Compound & System & Method & Remark & Result \\
\hline
H-terminated Si(111) with one H per top-layer Si atom & etch step (*Si)SiH2(OH) + HF(g) → *SiH + SiH2F(OH)(g) (HF breaking the last Si-Si back bond), 1.15 nm² cell & RPBE//r2SCAN+rVV10 & r2SCAN+rVV10 missed its lab check on barriers & ΔE‡ relative to the adsorbed state 1.62 eV; energy of the TS referenced to the separated reactants 1.42 eV; transition-state energy relative to the adsorbed products 2.70 eV \\
a-HfO$_{2}$ (6.7 OH/nm²) & reaction Ta(NMe2)5 → Ta(NMe2)4* + NMe2* (with one of the surface's OH pulled off it and onto the Ta, so that the unit has no bond to the surface; Ta(NMe2)5 = pentakis(dimethylamido)tantalum), 1.19 nm² cell & rev-vdW-DF2//r2SCAN+rVV10 & r2SCAN+rVV10 missed its lab check on barriers; a lower, reacted state exists; one patch of a glass that a learned potential made & ΔE‡ (from the adsorbed state) 1.19 eV \\
α-cristobalite SiO$_{2}$(101) surface with a single-silanol density of 4.9 nm⁻² & reaction O-Hf(OMe)3* + H2O + H2O → O-Hf(OH)(OMe)2* + MeOH + H2O (co-reactant's ligand exchange; following O-H* + Hf(OMe)4 → O-Hf(OMe)3* + MeOH; the grafted Hf is bonded to one O and one OH of the surface), 1.63 nm² cell & HSE06-D3(BJ)//r2SCAN+rVV10 & r2SCAN+rVV10 missed its lab check on barriers; a lower path may exist & transition-state energy relative to the adsorbed state 0.58 eV; apparent barrier referenced to separated reactants -1.11 eV; energy barrier of the reverse surface reaction, from adsorbed products 0.24 eV; max(E$_{j}$ − E$_{i}$) over all states i and later states j of the reaction path, including the desorbed state 1.72 eV \\
NH$_{2}$/NH-terminated amorphous Si$_{3}$N$_{4}$ (4.3 NH$_{2}$/nm², 4.3 NH/nm²) & reaction NH2* + OctSH → C8H17S* + NH3 (OctSH = 1-octanethiol), 2.33 nm² cell & r2SCAN+rVV10 & this method missed its lab check on barriers; its edge-sharing tetrahedra may be unusually reactive; one patch of a glass that a learned potential made; the slab has a lower form & ΔE‡ (from the adsorbed state) 1.09 eV; transition-state energy referenced to the reactants at infinite separation 0.06 eV \\